First-principles data

Formula, Symmetry, System, Method, Remark, Result
cubic elemental iron, Im-3m, "one nitrogen atom captured by a single vacancy, ferromagnetic, N next to 5 Fe", RPBE, -, "N LVM energy (lowest of 3 modes, fixed host) 60 meV; second-lowest of the three local vibrational mode energies of N (host atoms fixed) 60 meV; energy of the highest of the three local vibrational modes of N in a frozen host lattice 67 meV"
Al3Sc, Pm-3m, "N migration by the interstitial mechanism, at the highest saddle for diffusion in three dimensions, N next to 2 Al and 2 Sc", r²SCAN, -, vibrational quantum of N for the lower of two modes orthogonal to the reaction coordinate (rigid host) 41 meV; higher N vibrational frequency ħω normal to the jump path in a rigid host lattice 103 meV
tetragonal copper dialuminide, I4/mcm, "bound N–vacancy pair, with the vacancy on the Al site,, N next to 4 Al", r²SCAN, -, "N LVM energy (lowest of 3 modes, fixed host) 67 meV; second-lowest of the three local vibrational mode energies of N (host atoms fixed) 67 meV; energy of the highest of the three local vibrational modes of N in a frozen host lattice 76 meV"
Nb, Im-3m, "N migration by the interstitial mechanism, at the highest saddle for diffusion in three dimensions, N next to 4 Nb", r²SCAN, -, vibrational quantum of N for the lower of two modes orthogonal to the reaction coordinate (rigid host) 66 meV; higher N vibrational frequency ħω normal to the jump path in a rigid host lattice 66 meV
cubic elemental rhodium, Fm-3m, "one nitrogen atom captured by a single vacancy, N next to 5 Rh", r²SCAN, -, "N LVM energy (lowest of 3 modes, fixed host) 56 meV; second-lowest of the three local vibrational mode energies of N (host atoms fixed) 66 meV; energy of the highest of the three local vibrational modes of N in a frozen host lattice 66 meV"
orthorhombic iridium monosilicide, Pnma, "bound N–vacancy pair, with the vacancy on the Si site,, N next to 4 Ir, host Ir displaced off the lattice sites", r²SCAN, -, "N LVM energy (lowest of 3 modes, fixed host) 55 meV; second-lowest of the three local vibrational mode energies of N (host atoms fixed) 72 meV; energy of the highest of the three local vibrational modes of N in a frozen host lattice 88 meV"
orthorhombic nickel monosilicide, Pnma, "bound N–vacancy pair, with the vacancy on the Si site,, N next to 2 Si and 2 Ni, one Ni atom moved from its own site to a site of Si", r²SCAN, -, "N LVM energy (lowest of 3 modes, fixed host) 66 meV; second-lowest of the three local vibrational mode energies of N (host atoms fixed) 73 meV; energy of the highest of the three local vibrational modes of N in a frozen host lattice 93 meV"
cubic palladium, Fm-3m, "N at an interstitial site (N_i), another low site, N next to 6 Pd, 1.96 Å from the nearest ideal Pd site", r²SCAN, "run without spin, though r2SCAN would give the crystal moments", "N LVM energy (lowest of 3 modes, fixed host) 52 meV; second-lowest of the three local vibrational mode energies of N (host atoms fixed) 52 meV; energy of the highest of the three local vibrational modes of N in a frozen host lattice 52 meV"